Simulation summary

intermediate of the gas-phase oxidative addition Rh(MeCp) + SiHCl3 → RhH(SiCl3)(MeCp), triplet spin state, new bonds formed and old bonds not yet broken by r²SCAN-D4//ωB97X-D3(BJ) (remark: not checked against measurements) => H_rel (298 K, separated reactants as zero) -182.1 kJ/mol
β-Si3N4 in P63/m, Pd on Si's site, charge 0, spin 1, about C1 symmetry by PBEsol on HSE06 geometries (remark: the ground state is unsure) => net spin magnetization summed over all N sites 1.14 electrons, net spin magnetization summed over all Pd sites 0.76 electrons, net spin magnetization summed over all Si sites 0.10 electrons
RhCp(CO)2 adsorbed on Rh(211) precovered with 7.9 O per nm², 1.78 nm² surface supercell by rev-vdW-DF2 (remark: the layer rearranges into a higher form than its reference, and a lower one may exist; an adsorbate's ring lies on the surface, and has nearly left its metal) => max. C-O bond length (adsorbate) 1.18 Å
bare monoclinic-phase ZrO2 (-111) substrate, surface O atom (bonded to 2 Zr, and to C of the adsorbate; level with the adsorbate-free surface's top heavy atom) beside intact adsorbed dicobalt hexacarbonyl tert-butylacetylene, coverage = 0.75/nm2 by r²SCAN on r²SCAN+rVV10 geometries (remark: at best metastable, as a reacted form is lower) => atoms-in-molecules (AIM) charge on O in the ground state -1.30 e
hydroxylated hexagonal La2O3(0001), with 10.0 OH per nm², band of the bend of OH bonded to three La (mixed with the antisymmetric La-O stretch of OH bonded to three La; the 6th highest in wavenumber of 6 such; 6 modes per cell), 1.2 nm² cell by r²SCAN+rVV10 (remark: such values missed their lab check in r2SCAN+rVV10; one of several forms of this termination) => harmonic vibrational frequency of the band's lowest mode 376 cm⁻¹, upper end of the band's harmonic frequency range 440 cm⁻¹, harmonic vibrational wavenumber for light polarised along the surface normal 421 cm⁻¹, harmonic wavenumber for an electric field parallel to the surface 404 cm⁻¹
alpha-quartz silica in P3221, Zr_Si–O_i complex, M_tot = 2 μ_B at q = +2, M_tot = 1 μ_B at q = +1 by DD-r²SCAN (remark: it has rearranged away from the named sites; such values missed their lab check) => vertical transition energy for radiative electron capture, initial charge state +2 5.89 eV, vertical photoionization energy for hole emission from charge state +2 4.69 eV
TiCp2 adsorbed on Si-terminated TiSi(210) (axes b < c < a) by rev-vdW-DF2 (remark: this method missed its lab check; the surface itself rearranges) => formation energy referenced to solid Ti and gas-phase CH4 and H2 8.99 eV
4H-silicon carbide in P63mc, Ir_Si, 4H polytype, charge 0, spin 1/2, on the hexagonal site of Si, about Cs symmetry, nucleus: Si with 4 C at 1.86 to 1.88 Å, 3.11 Å from the atom with the most spin, mean of 2 alike by DD-PBE0 on HSE06 geometries (remark: the isotropic part lacks core polarization) => isotropic HFCC of ²⁹Si -22.0 MHz, A_dip(²⁹Si) (A∥ = A_iso + 2A_dip) -1.38 MHz
interfacial diffusion of As at the Rh(111)/α-Al2O3(0001) coincidence interface with Al termination, 3:1 heterointerface supercell, azimuthal angle 30°, misfit strain of -2.2% and -2.2% accommodated in Al2O3 by DFT-PBEsol (remark: the same calculation in r2SCAN missed its lab check; an idealized interface; the cell's two interfaces act on each other across the thin layer) => migration barrier of the As_Rh–V_Rh complex in the [-101] direction 1.55 eV, migration barrier of the As_Rh–V_Rh complex in the [1-21] direction 1.55 eV
Ta-site V in amorphous Ta50Si20N30, arithmetic mean over sites by DFT-r2SCAN (remark: a learned potential made the glass) => Bader charge of V 1.06 e, Bader atomic volume of V 10.9 Å3, magnetic moment of V 0.7 μB, distance from V to its nearest neighbor 2.01 Å
a-GaZnO (Ga:Zn = 1:5), mean spectrum of 8 random O atoms, quenched structure 4, no defects, broadening of 1 eV, energy axis shifted so the ZnO peak matches experiment by LAK with a full core hole on r²SCAN geometries (remark: not checked against measurements; a learned potential made the glass) => O K-edge peak absorption cross section (single peak) 1.05 Mb
HfSiO4 in I41/amd, La on Hf's site next to interstitial H, charge -1, spin 1/2, about C1 symmetry, nucleus: O with 1 Si at 1.64 Å and 2 Hf at 2.12 to 2.27 Å, 2.09 Å from the atom with the most spin by r²SCAN on HSE06 geometries (remark: this charge is never the stable one; in a test radical the isotropic part was over 25% off the all-electron value) => isotropic ¹⁷O hyperfine constant A_iso -31.2 MHz, A_dip(¹⁷O) (A∥ = A_iso + 2A_dip) -10.9 MHz
clean a-InGaZnO4 surface, etch step *GaF + HF(g) → *GaF-F + H (on 1 O), where F is shared with In (HF splitting its H-F bond; once the site has reacted with 1 HF), at a site with one Ga that starts bonded to O at 1.87, O at 1.89, O at 1.90, O at 1.94 and F at 2.20 Å, 1.16 nm² cell by r²SCAN+rVV10 (remark: one patch of a glass that a learned potential made; the product is barely a minimum; the reference surface relaxed to a lower form) => out-of-plane dipole change per cell with the reaction products still adsorbed (relative to the surface before reaction, positive outwards) -0.22 e Å
the reaction Hf(NH2)Br3* → HfBr3* + NH2* on Hf/N-terminated HfN(100) by rev-vdW-DF2 => Hf-N bond length in the transition state (breaking bond) 3.24 Å, TS imaginary mode frequency with a frozen slab (absolute value) 130 cm⁻¹, net Bader charge on the adsorbate in the activated complex -1.11 e, ZPE correction to the forward barrier -0.02 eV
oxygen vacancy with incorporated hydrogen near the interface between amorphous ZrO2 and the amorphous Al2O3 beneath it, depth in a-Al2O3 = 0.9 Å, relative to interface 1 by DFT-r2SCAN (remark: one site in one model; the glass itself may hold the carrier; a nearby site is lower; a lower state of another sort isn't counted; the same calculation in HSE06 missed its lab check) => (+1/0) charge transition level above the VBM of amorphous ZrO2 3.86 eV
CHOH adsorbed on Mo(110) precovered with 2.7 N(CH3)2 per nm², 1.12 nm² cell by RPBE//rev-vdW-DF2 (remark: the same calculation in rev-vdW-DF2 missed its lab check on clean surfaces; an adsorbed state may be short-lived) => change in adsorbate binding energy from the clean surface (positive = weakened, negative = strengthened) 0.05 eV
zinc-blende InP in F-43m, In on P's site, charge +1, spin 3/2, about Td symmetry, nucleus: In with 4 In at 2.84 to 2.85 Å, part of the defect and with the most spin by PBEsol on HSE06 geometries (remark: the isotropic part lacks core polarization) => indium-115 isotropic HFC constant -93.5 MHz, ¹¹⁵In anisotropic HF coupling A_aniso (A∥ = A_iso + 2A_aniso) 0.00 MHz
tungsten (W) in Pm-3n, vacancy-trapped helium, lowest in energy of the symmetry-distinct W sites, He–W coordination number 14 by RPBE on rescaled r²SCAN geometries (remark: not checked against measurements) => interstitial He–vacancy binding energy without zero-point correction (positive = attractive) 3.93 eV, vacancy trap binding energy for the helium interstitial (attraction positive, r2SCAN ZPVE included) 3.94 eV
gas-phase reaction Ti(N(CH3)2)4 + SiH3NHSiH3 → Ti(N(SiH3)2)(N(CH3)2)3 + HN(CH3)2, second reactant: a molecular model of an imide bridge; surface modeled: silicon nitride by PW6B95-D3(BJ)//ωB97X-D3(BJ) (remark: not checked against measurements) => heat of reaction ΔH at 298 K -32.0 kJ/mol
monoclinic hafnium oxide in P21/c, Al_Hf–W_Hf complex, charge -1, spin 1, about C1 symmetry, nucleus: Hf with 7 O at 2.03 to 2.27 Å, 3.3 Å from the atom with the most spin by DD-PBE0 on HSE06 geometries (remark: hardly checked against measurements for such a metal; the isotropic part lacks core polarization) => ¹⁷⁷Hf Fermi contact hyperfine interaction 4.89 MHz, axial part (A∥ − A_iso)/2 of the ¹⁷⁷Hf hyperfine tensor 0.23 MHz
diamond cubic silicon in Fd-3m, W_Si, net charge: -1, unpaired electrons: 1, free-carrier scattering omitted by HSE06 (partly with r²SCAN force constants) + T-matrix and Boltzmann transport (remark: the same calculation in r2SCAN missed its lab check on dopants that give free carriers; leaves out scattering by the defect's spin or reorientation; rough, as it's largely extrapolated to long waves; from a small supercell, whose images affect the defect strongly; the force constants are rough) => kL (300 K, defect conc. 1e21 cm⁻³) 16.7 W/mK
diplatinum silicide (Pt2Si) in I4/mmm, free-standing (101) slab, 1.32 nm thick,, 12-atomic-layer slab, Pt-terminated on both sides, unrelaxed spacing of 0.82 Å to the subsurface Si layer by DFT-r2SCAN (remark: not checked against measurements) => E − E_bulk per atom at 0 K 0.205 eV/atom, excess energy per unit nominal surface area at 0 K 1.40 J m-2
polar orthorhombic (Pca21) HfO2 with Se on 3.12% of the anion sites, stress-free, Hf32O62Se2 cell, single domain, axis 1 the long one and 3 along the polarization as counted from fluorite by r²SCAN+rVV10 (remark: not checked against measurements) => elastic constant C11 391 GPa, elastic constant C22 363 GPa, elastic constant C33 357 GPa, elastic constant C23 129 GPa, elastic constant C13 116 GPa, elastic constant C12 170 GPa
antipolar orthorhombic (Pbca) ZrO2 with Al on 12.5% of the cation sites and compensating vacancies on 3.12% of the O sites, with the dopants clustered on neighbouring sites, relaxed lattice, Zr28Al4O62 simulation cell by r²SCAN+rVV10 (remark: not checked against measurements) => energy referenced to the polar Pca21 structure -5.6 meV per formula unit
wurtzite aluminum nitride, Li_Al–Y_Al complex, charge -1, spin 1/2, about Cs symmetry, nucleus: Li with 4 N at 1.95 to 2.18 Å, part of the defect, 2.18 Å from the atom with the most spin by DD-PBE0 on HSE06 geometries => ⁷Li isotropic hyperfine coupling constant -6.71 MHz, anisotropic ⁷Li hyperfine constant b (A∥ = a + 2b) 2.53 MHz, quadrupole coupling constant χ(⁷Li) -0.33 MHz, site spin magnetisation (Voronoi-cell integration) 0.012 electrons
(CH3)3CNH2* on C2H5-precovered Ru(0001), 4.9 C2H5 nm⁻², 1.02 nm² surface supercell by rev-vdW-DF2 (remark: the layer rearranges into a higher form than its reference, and a lower one may exist; the layer has a lower arrangement that the search missed; the search may have missed a lower arrangement of the layer) => nearest-neighbour N_ads–Ru_surf distance 2.28 Å, longest C-C bond length in the adsorbate 1.54 Å, intra-adsorbate C–N bond length 1.50 Å
solid Al2O3 in R-3c, etch reaction 1/2 Al2O3(s) + 3 CH3SH(g) → Al(SCH3)3(g) + 1.5 H2O(g) by HSE06-D3(BJ)//r²SCAN+rVV10 (remark: only r2SCAN+rVV10 has a lab check's verdict) => overall reaction energy per atom removed 3.07 eV
amorphous InGaZnO_x (In/Ga/Zn molar ratio 3/2/1), O atom (bonded to 3 In; 3.77 Å from the defect) at an O vacancy holding two H (charge 0; as two H on metals; the missing O was bonded to 3 In and 1 Ga; nearest metals In at 2.1 Å, Ga at 2.2 Å, In at 2.4 Å, In at 2.4 Å and Ga at 3.7 Å) by DFT-r2SCAN (remark: not checked against measurements; a learned potential made the glass; with the core hole its sign may differ) => initial-state ΔBE(O 1s) vs. the O mean in the defect-free film -0.38 eV, initial-state contribution to the O 1s binding energy shift, referenced to the same atom with no defect present -0.09 eV
palladium silicide (Pd2Si) in P-62m, bound C–vacancy pair, with the vacancy on the Si site,, the lowest of the inequivalent Si sites, C coordinated by 6 Pd, vacancy formation included, C supplied by CH4 releasing H2, removed Si to the pure element by PBEsol on rescaled r²SCAN geometries (remark: not checked against measurements) => solution energy without ZPE correction 5.83 eV, impurity solution energy after r2SCAN zero-point correction 5.23 eV
nickel monosilicide (NiSi) in Pnma, free-standing (100) slab, 1.28 nm thick,, 20 atomic layers thick, terminated on each side by Si 0.87 Å above the next Ni plane before relaxation, ordered top-side H adsorption at 5.4×10¹⁴ atoms/cm², [001] transport at 300 K by PBEsol on rescaled r²SCAN geometries (remark: not checked against measurements) => conductance per unit width in the ballistic limit (Fermi energy shifted by -0.2 eV) 5.56 G₀/nm, conductance per unit width in the ballistic limit (Fermi energy shifted by -0.1 eV) 5.61 G₀/nm, conductance per unit width in the ballistic limit (Fermi energy shifted by +0.1 eV) 5.27 G₀/nm, conductance per unit width in the ballistic limit (Fermi energy shifted by +0.2 eV) 6.63 G₀/nm
superlattice of alternating (110) layers of perovskite SrTiO3 and SrHfO3, (m, n) = (1, 3) cation planes, stress σ = 0, SG P21, apc ≤ bpc by DFT-PBEsol (remark: not checked against measurements) => lattice constant a 4.024 Å, b lattice parameter 4.024 Å, unit-cell edge length c 4.056 Å, V per formula unit 65.67 Å3, mean metal–anion–metal bridging angle between octahedra 158.8 deg, largest absolute difference between a cell angle and 90° 0.2 deg
an O vacancy with added Cl near the interface of HfO2/SiO2 on Si(001), 0.1 Å into the amorphous SiO2 from interface 1, the upper (001) face of Si against SiO2 by DFT-HSE06 (remark: one site in one model; shallow levels aren't counted; the passivant doesn't stay bonded at the defect; its depth differs with its charge) => stable charge q for EV ≤ EF ≤ EC of Si -1 e